LDA gives wurtzite AlN with Dy on 25% of the cation sites (stress-free, one quasi-random Al36Dy12N48 cell, single domain) (remark: not checked against measurements) an elastic constant C11 of 284 GPa, an elastic constant C12 of 138 GPa, an elastic constant C13 of 124 GPa, an elastic constant C33 of 257 GPa and an elastic constant C44 of 82 GPa.